Calculated properties

At the GGA-PBEsol level, Sc2W2C3 in C2/m shows an elastic Debye temperature of 523.6 K.
According to GGA-PBEsol, SrMg2Au in Cmcm has an elastic Debye temperature of 218.8 K.
According to GGA-PBEsol, ordered Mg0.5Zn0.5Se in Pmn21 has an elastic Debye temperature of 252.1 K.
According to MACE-MPA-0 (machine-learned potential), NaZn2InS4 in Cm has an elastic Debye temperature of 241.0 K.